DFT results

mBJ run on C10H22MnN4O16P4 (P-1), at a pressure of 5 GPa finished: net magnetic moment μ = 0.09 μB/atom